{"formula": "ZnV₂N", "sg": "P6₃/mmc", "xc": "PBEsol", "lowest zone-center optical phonon frequency (negative if imaginary) [cm^-1]": 88.21}